Within DFT (r2SCAN), K2LiNbO4 (C2/m, #12) is found to have a Nb NQCC (absolute value) of 38.2 MHz and a Nb NQR frequency ν_NQR (highest line) of 6.36 MHz.
Sc2NiPd5 (Pbam) was studied in DFT (r2SCAN), where its Ni NQCC (absolute value) equals 18.3 MHz and its Ni NQR frequency ν_NQR (highest line) equals 9.36 MHz.
cubic Laves phase GdMg2 was studied in DFT (r2SCAN), where its Mg NQCC (absolute value) equals 2.68 MHz and its Mg NQR frequency ν_NQR (highest line) equals 0.739 MHz.
NH4InI3 (Pmm2, #25) was studied in r2SCAN+rVV10, where its In NQCC (absolute value) equals 45.8 MHz and its In NQR frequency ν_NQR (highest line) equals 7.62 MHz.
Within DFT (r2SCAN), SrPdCuSn2 (I-4m2) is found to have a Pd NQCC (absolute value) of 16.3 MHz, a Pd NQR frequency ν_NQR (highest line) of 4.89 MHz, a Vzz(Cu) of 0.17 ×10²¹ V/m², an asymmetry parameter of the electric field gradient at Cu of 0.00, a Cu NQCC (absolute value) of 0.900 MHz and a Cu NQR frequency ν_NQR (highest line) of 0.450 MHz.
Within DFT (r2SCAN), Nb2MoRh (P4/mmm) is found to have a Mo NQCC (absolute value) of 3.90 MHz, a Mo NQR frequency ν_NQR (highest line) of 1.17 MHz, a Vzz(Rh) of 7.66 ×10²¹ V/m² and an asymmetry parameter of the electric field gradient at Rh of 0.00.
Within DFT (r2SCAN), Sr3ZnIn (Cmcm) is found to have an In NQCC (absolute value) of 47.4 MHz and an In NQR frequency ν_NQR (highest line) of 7.86 MHz.
RbLiTeO3·2H2O (P1, #1) was studied in DFT (r2SCAN), where its Li NQCC (absolute value) equals 0.085 MHz, its Li NQR frequency ν_NQR (highest line) equals 0.044 MHz, its Vzz(Te) equals -41.2 ×10²¹ V/m² and its asymmetry parameter of the electric field gradient at Te equals 0.03.